Simulation summary

At the r²SCAN+rVV10 level, trigonal NaZr6Al6C9Sb2 [P-3m1] shows a computed electronic band gap of 0.00 eV.

According to r²SCAN+rVV10, Al2CS [P-3m1] has a modulus of rigidity of 36 GPa and an elastic modulus of 90 GPa.

According to DFT (PBEsol), monoclinic Ti2Ir3Ga [C2/m] has an atomic volume of 14.3 Å3/atom.

At the r2SCAN meta-GGA level, hexagonal La3SbN [P6_3/mmc] shows an atomic volume of 26.2 Å3/atom.

According to r2SCAN meta-GGA, cubic LiBa4Lu3H6O6 [Im-3m] has a net magnetic moment μ of 0.00 μB/atom.

At the r²SCAN+rVV10 level, triclinic LiGdHg10Se4S8 [P1] shows an atomic volume of 25.7 Å3/atom.

At the r2SCAN meta-GGA level, Ta3MoNi2 [Fmm2] shows an rms Fermi velocity of 2.94 10⁵ m/s, a plasma frequency along the a axis of 3.69 eV, an intraband plasma frequency for b-axis polarisation of 3.06 eV and an intraband plasma frequency for c-axis polarisation of 3.24 eV.

According to r²SCAN+rVV10, the (010) surface of SrLa5ZnW2O13Cl5 [P-1] has a surface energy γ of 0.79 J/m^2.